{"formula": "triclinic C22H24CuN14O6", "sg": "#2", "xc": "r2SCAN+rVV10", "field gradient Vzz (Cu) [×10²¹ V/m²]": -5.04, "field gradient's asymmetry (Cu)": 0.73, "quadrupole coupling size (Cu) [MHz]": 26.8, "highest NQR line (Cu) [MHz]": 14.6}
{"formula": "CsRhP2S7", "sg": "C2", "xc": "r2SCAN+rVV10", "field gradient Vzz (P) [×10²¹ V/m²]": 2.88, "field gradient's asymmetry (P)": 0.79}
{"formula": "monoclinic La6SiAs2S3", "sg": "#12", "xc": "r2SCAN+rVV10", "field gradient Vzz (Si) [×10²¹ V/m²]": 0.25, "field gradient's asymmetry (Si)": 0.06, "field gradient Vzz (As) [×10²¹ V/m²]": 1.51, "field gradient's asymmetry (As)": 0.36, "quadrupole coupling size (As) [MHz]": 11.4, "highest NQR line (As) [MHz]": 5.81}
{"formula": "tetragonal Ti2CoNiRh2Al2", "sg": "#115", "xc": "r²SCAN", "field gradient Vzz (Ti) [×10²¹ V/m²]": -0.28, "field gradient's asymmetry (Ti)": 0.97, "quadrupole coupling size (Ti) [MHz]": 1.65, "highest NQR line (Ti) [MHz]": 0.317, "field gradient Vzz (Co) [×10²¹ V/m²]": -0.07, "field gradient's asymmetry (Co)": 0.00}